DFT results

We ran PBEsol on monoclinic ordered PtNiGe0.75Sn1.25 (Pm) and found that its density is 11.05 g/cm³, its mean distance to the nearest neighbour is 2.528 Å, its lattice constant a is 5.262 Å, its lattice constant b is 3.864 Å, its lattice constant c is 13.50 Å and its β of the conventional cell is 90.13 °.